DFT results

Compound	Symmetry	Case	Method	Remark	Result
isolated neutral Ti–Pt atom pair	-	most stable electronic state found, E = 0 for the dissociated atoms	scalar-relativistic Hartree-Fock	not checked against measurements; lacks spin-orbit coupling, which matters here	interaction potential at an internuclear distance of 1.6 Å 8.045 eV; interaction potential at an internuclear distance of 1.8 Å 2.758 eV; interaction potential at an internuclear distance of 2 Å 0.782 eV
β-N4Si3	-	complex formed by P on the Si site and C on the Si site, charge -1, C1 symmetry, local vibrational mode: the 3rd highest of 5, in a phonon gap	PBEsol at r²SCAN's lattice	its lab check passed, but had no case like this	harm. freq. 815 cm^-1
GaP	F-43m	slip by 1/6[11-2] on (111), in the glide set, under 2% compressive biaxial strain in the plane	r2SCAN	-	Burgers vector magnitude of the slip 2.181 Å
fluorinated wurtzite ZnO(0001), with 5.6 bridging F per nm², after adsorbing 5.5 HF per nm²	-	removal of one surface atom as H2O(g), 1.08 nm² cell	rev-vdW-DF2//r²SCAN+rVV10	not checked against measurements; a rebuilt layer, which a real surface needn't reach; an upper bound; the polar slab has an unscreened field	removal energy at the easiest site found, with any ligands taken from the surface 2.21 eV
LuAuGe	P63mc	r2SCAN structure	r²SCAN + Boltzmann transport with a constant mean free path	this method missed its lab check; the mean Hall coefficient's sign depends on the scattering that is assumed	low-field ordinary Hall constant at 295 K for a field applied along the a direction (positive if hole-like) -88.5 ×10⁻¹⁰ m³/C; RH (ordinary, B → 0, B ∥ c, T = 295 K, negative if electron-like) -10.0 ×10⁻¹⁰ m³/C; directional mean of the ordinary Hall coefficient for ωcτ ≪ 1 at 295 K (RH < 0 for electrons) -62.3 ×10⁻¹⁰ m³/C
RbC8	Fddd	r2SCAN structure, axes a < b < c	r²SCAN + Boltzmann transport with a constant relaxation time	this method missed its lab check on Hall coefficients for a constant mean free path; so anisotropic that a polycrystal's value can lie far from the mean	low-field ordinary Hall constant at 295 K for a field applied along the a direction (positive if hole-like) -7.12 ×10⁻¹⁰ m³/C; ordinary Hall coefficient for B ∥ b and ωcτ ≪ 1 at 295 K (RH < 0 for electrons) 3.54 ×10⁻¹⁰ m³/C; RH (ordinary, B → 0, B ∥ c, T = 295 K, negative if electron-like) 2.70 ×10⁻¹⁰ m³/C; directional mean of the ordinary Hall coefficient for ωcτ ≪ 1 at 295 K (RH < 0 for electrons) -0.292 ×10⁻¹⁰ m³/C
step SiIN(C(CH3)(NCH(CH3)2))(CH(CH3)2)(ad) → MeC(NiPr)2(ad) + SiI(ad) at the Ni-terminated (100) face of δ-phase Ni2Si (axis convention b < a < c)	-	iPr-amd: N,N'-diisopropylacetamidinate	harmonic transition-state theory on RPBE//rev-vdW-DF2	the surface itself rearranges; the barrier may be too low, as DFT didn't follow the whole path	log10 of the forward rate constant in s⁻¹ at 200 °C 3.7; log10 of the forward rate constant in s⁻¹ at 300 °C 5.2; log10 of the forward rate constant in s⁻¹ at 400 °C 6.2
YCuSi	P63/mmc	r2SCAN structure	HSE06 + Boltzmann transport with a constant relaxation time	the same calculation in r2SCAN missed its lab check on Hall coefficients for a constant mean free path; the mean Hall coefficient's sign depends on the scattering that is assumed	low-field ordinary Hall constant at 295 K for a field applied along the a direction (positive if hole-like) 20.8 ×10⁻¹⁰ m³/C; RH (ordinary, B → 0, B ∥ c, T = 295 K, negative if electron-like) 22.1 ×10⁻¹⁰ m³/C; directional mean of the ordinary Hall coefficient for ωcτ ≪ 1 at 295 K (RH < 0 for electrons) 21.3 ×10⁻¹⁰ m³/C
amorphous SiO2 with 4.1 F per nm²	-	etch step (*O)2SiF2 + CF4(g) → (*O)SiF3 + *OCF3 (CF4 breaking the Si-O back bond), at the Si that starts bonded to F at 1.56, F at 1.58, O at 1.60 and O at 1.61 Å, whose 1.61 Å bond breaks, 1.45 nm² cell	r²SCAN+rVV10	one edge is a state of the slab's back; one patch of a glass that a learned potential made; one site of one small amorphous model; the surface is metastable, as it has a lower form	E_HOMO − E_vac of the slab before reaction -8.84 eV; slab LUMO energy vs. vacuum before the reaction step -2.35 eV
a-In–Ga–Zn–O with cation ratio In:Ga:Zn = 2:3:1	-	Zn atom (bonded to 5 O at 1.95 to 2.28 Å), non-defective cell, melt-quench realization 1	HSE06 on r²SCAN geometries	such values missed their lab check; a learned potential made the glass; the sign means little, as η is near 1	nuclear quadrupole coupling constant C_Q of ⁶⁷Zn 17.8 MHz
wurtzite InN	P6_3mc	Ru interstitial	r2SCAN	-	d_min(Ru–N), q = +4 1.90 Å; d_min(Ru–N), q = +3 1.88 Å; d_min(Ru–N), q = +2 2.30 Å
amorphous In-Ga-Zn oxide (In:Ga:Zn = 1:1:2)	-	Zn atom (bonded to 4 O; 3.78 Å from the defect) at interstitial H (charge -1; as H on metal; nearest metals Zn at 1.7 Å, Zn at 1.8 Å, Ga at 2.2 Å, Zn at 2.9 Å and Zn at 3.1 Å)	LAK on r²SCAN geometries	such values missed their lab check; a learned potential made the glass; usually not the lowest form at this charge; includes a lasting rearrangement of the glass	nuclear quadrupole coupling constant C_Q of ⁶⁷Zn -20.2 MHz
Si–O bond cleavage in the silicon oxynitride cluster model Si(OSiH3)2(NH2)-OSiH3 by F⁻ in aqueous solution	-	explicit solvation by 3 further H2O, 1 mol dm⁻³ etchant, associative mechanism as an alternative to the lowest route found	ωB97M-V/SMD//B3LYP-D4	this method missed its lab check	activation free energy at 25 °C (largest rise from the reactants or any earlier minimum) 84.4 kJ/mol
Al3Zr	I4/mmm	randomly placed Zr atoms on Al sites, D023 structure, 5.8 per 100 lattice sites, or 8% of the Al sites	PBEsol	-	calculated density 4.41 g/cm^3; ΔV/V0 vs. the defect-free crystal with equal site count (uncertainty ≥ 0.5 percentage points) 3.1 %
gas-phase reaction SnH3(OEt) → SnH3(OH) + C2H4	-	-	transition-state theory on r²SCAN-D4//PBE0-D3(BJ)	not checked against measurements	log10 of the high-pressure-limit unimolecular rate constant k∞ in s⁻¹ at 200 °C -12.6; log10 of the high-pressure-limit unimolecular rate constant k∞ in s⁻¹ at 300 °C -7.9; log10 of the high-pressure-limit unimolecular rate constant k∞ in s⁻¹ at 400 °C -4.6
o-HfO2 (Pca2₁, polar)	-	in-plane lattice fixed to the polar phase's (011) plane at -3% biaxial strain, most stable orientation of this phase	HSE06 on r²SCAN+rVV10 geometries	not checked against measurements	highest occupied electronic level measured from that of the polar Pca2_1 film, with energies lined up at the anions 0.00 eV; conduction band minimum relative to that of the polar Pca21 film (aligned at the anions) 0.00 eV
ferroelectric ZrO2 (space group Pca2_1) with yttrium on 12.5% of the cation sites filling contiguous a-normal cation layers in succession and compensated by vacancies on 3.12% of the oxygen sites	-	homogeneous switching via polar/spacer layer exchange, stress-free Zr28Y4O62 cell	r²SCAN+rVV10	the polar phase is strongly distorted	V‡ per cation site 34.48 Å^3; calculated Eg (at the transition state) 3.65 eV
the reaction RhCl(PF3)* → RhCl* + PF3* on Si-terminated MnP-type RhSi(011) (axes b < a < c)	-	-	rev-vdW-DF2	this method missed its lab check; a much lower path may exist	forward activation barrier from the adsorbed reactant 1.49 eV
surface-bound Pt(PF3)4 on PtSi (011) in the b < a < c axis setting, Si-terminated	-	-	RPBE//rev-vdW-DF2	the same calculation in rev-vdW-DF2 missed its lab check	adsorption energy E_ads (negative = bound) 0.27 eV; formation energy ΔEf with respect to solid platinum and gaseous HF, PH3 and H2 -5.29 eV
gaseous MoCl2(OH)	-	name: dichloro(hydroxo)molybdenum	B2GP-PLYP-D3(BJ)//ωB97X-D3(BJ)	not checked against measurements	ionization energy without geometry relaxation 8.83 eV; adiabatic ionisation energy 8.34 eV; vertical electron affinity EA_v 1.20 eV; EA (adiabatic) 1.77 eV; VDE of the anion 2.85 eV
germanium monolayer on silicon (001)-(2×1), hydrogen-passivated away from the reaction site	-	reaction Cl* + H* → HCl(g) (recombinative desorption; both atoms leave one Ge atom) with both atoms from the first of two neighbouring top atoms that aren't dimerised (GeH-Cl and GeH-H), surface supercell of 2.36 nm²	transition-state theory on RPBE//r²SCAN+rVV10	r2SCAN+rVV10 missed its lab check on barriers	log10 of the rate constant in s⁻¹ at 400 °C 2.6; log10 of the rate constant in s⁻¹ at 600 °C 5.2; log10 of the rate constant in s⁻¹ at 800 °C 6.8; log10 of the rate constant in s⁻¹ at 1000 °C 7.9
reaction TiI4* + SiH3* → TiI3* + SiH3I* on Si/Ti-terminated C54-TiSi2(131) (axes a < b < c)	-	-	harmonic transition-state theory on r²SCAN+rVV10//rev-vdW-DF2	the same calculation in rev-vdW-DF2 missed its lab check on barriers; the saddle has no imaginary mode on a rigid slab	log10 of the forward rate constant in s⁻¹ at 200 °C, per site at unit coverages -4.0; log10 of the forward rate constant in s⁻¹ at 300 °C, per site at unit coverages -1.0; log10 of the forward rate constant in s⁻¹ at 400 °C, per site at unit coverages 1.1; log₁₀(k_−1/s⁻¹), reverse step, per site with θ = 1 for each reacting adsorbate, T = 300 °C 4.3
hydroxylated m-ZrO2(-111) surface (4.5 bridging OH/nm²)	-	reaction MoCl5 → MoCl4* + Cl* at a full inhibitor layer of acetic acid (bound by AcOH + OH* → C2H3O2* + H2O; 4.5 per nm²), less one molecule per cell,, surface cell area 1.33 nm², p = 10 Pa	transition-state theory on optB88-vdW//r²SCAN+rVV10	not checked against measurements; a higher saddle may lie on the way; an unconfirmed saddle; the product can fall back, so it assumes a further step that takes 1 s; with estimated vibrations	log10 of the site-normalized net reaction rate in s⁻¹ at 250 °C, with competing channels neglected -7.3; log10 of the site-normalized net reaction rate in s⁻¹ at 400 °C, with competing channels neglected -8.8; log10 of the site-normalized net reaction rate in s⁻¹ at 550 °C, with competing channels neglected -9.7
β-Ga2O3	C2/m	vacant Ga site, Ga site with 4 O ligands, mean bond length 1.84 Å, net spin moment 2 μB when the charge is -1 and 1 μB when it is -2, metastable geometry at charge -2	HISS + one-dimensional multiphonon theory with HSE06 coupling	one charge is never the lowest (negative U); from an extrapolated curve; such values missed their lab check badly, and real capture can be far faster	σn (direct multiphonon, 300 K, q = -1) 1.1e-19 cm²